Simulation summary

Within PBEsol on HSE06 geometries, Cr in an interstitial position adjacent to a substitutional In impurity in Si-I (charge q = +1, electron spin 2, symmetry ≈ Cs) is found to have a net spin magnetization summed over all Cr sites of 3.10 electrons, a net spin magnetization summed over all In sites of 0.01 electrons and a net spin magnetization summed over all Si sites of 0.89 electrons.